an AbA-BcB-stacked parallel H-MoTe$_{2}$ bilayer (sites lettered from the bottom, anions in capitals, doped by two symmetric gates, carriers at 300 K, atoms held fixed, steps are vacuum above minus below, each extrapolated to the plane midway between the outermost atoms) was studied in rev-vdW-DF2 with spin-orbit coupling (remark: the same calculation in r2SCAN+rVV10 missed its lab check), where its electrostatic potential step with 3×10¹³ holes per cm² equals -16.2 mV, its electrostatic potential step with 1×10¹³ holes per cm² equals -30.6 mV, its electrostatic potential step with 0.3×10¹³ holes per cm² equals -47.0 mV, its electrostatic potential step with no carriers equals -59.3 mV, its electrostatic potential step with 0.3×10¹³ electrons per cm² equals -55.0 mV and its electrostatic potential step with 1×10¹³ electrons per cm² equals -46.5 mV. Within rev-vdW-DF2, bilayer PtS$_{2}$ (antiparallel, AbC AcB stacking) (sites lettered from the bottom, anions in capitals, doped by two symmetric gates, carriers at 300 K, atoms held fixed, steps are vacuum above minus below, each extrapolated to the plane midway between the outermost atoms) (remark: the same calculation in r2SCAN+rVV10 missed its lab check) is found to have an electrostatic potential step with 3×10¹³ holes per cm² of 94.4 mV, an electrostatic potential step with 1×10¹³ holes per cm² of 101.4 mV, an electrostatic potential step with 0.3×10¹³ holes per cm² of 104.0 mV, an electrostatic potential step with no carriers of 105.2 mV, an electrostatic potential step with 0.3×10¹³ electrons per cm² of 102.2 mV and an electrostatic potential step with 1×10¹³ electrons per cm² of 95.5 mV. bilayer HfS$_{2}$ (antiparallel, AbC AcB stacking) (sites lettered from the bottom, anions in capitals, doped by two symmetric gates, carriers at 300 K, atoms held fixed, steps are vacuum above minus below, each extrapolated to the plane midway between the outermost atoms) was studied in DFT-LDA (remark: the same calculation in r2SCAN+rVV10 missed its lab check), where its electrostatic potential step with 3×10¹³ holes per cm² equals 35.2 mV, its electrostatic potential step with 1×10¹³ holes per cm² equals 45.8 mV, its electrostatic potential step with 0.3×10¹³ holes per cm² equals 59.3 mV, its electrostatic potential step with no carriers equals 70.2 mV, its electrostatic potential step with 0.3×10¹³ electrons per cm² equals 53.9 mV and its electrostatic potential step with 1×10¹³ electrons per cm² equals 33.7 mV. Within rev-vdW-DF2 with spin-orbit coupling, 3L-WS$_{2}$ with AbA/CaC/AbA stacking order (sites lettered from the bottom, anions in capitals, doped by two symmetric gates, carriers at 300 K, atoms held fixed, steps are vacuum above minus below, each extrapolated to the plane midway between the outermost atoms) (remark: the same calculation in r2SCAN+rVV10 missed its lab check) is found to have an electrostatic potential step with 3×10¹³ holes per cm² of 0.0 mV, an electrostatic potential step with 1×10¹³ holes per cm² of 0.0 mV, an electrostatic potential step with 0.3×10¹³ holes per cm² of 0.0 mV, an electrostatic potential step with no carriers of 0.0 mV, an electrostatic potential step with 0.3×10¹³ electrons per cm² of 0.0 mV and an electrostatic potential step with 1×10¹³ electrons per cm² of 0.0 mV.